MACE-MPA-0 (machine-learned potential) predicts that RhCo4Ag in P-6 has a formation enthalpy of 0.25 eV per atom.
GGA-PBEsol predicts that CSi$_2$ in Imma has a formation enthalpy of 0.37 eV per atom.
LDA predicts that Pb2SnCd2Te5 in R3m has a formation enthalpy of -0.30 eV per atom.
GGA-PBE predicts that B$_6$O in R$\bar{3}$m (remark: doubtful: it includes the strain energy of another functional's geometry) has a formation enthalpy of -0.70 eV per atom.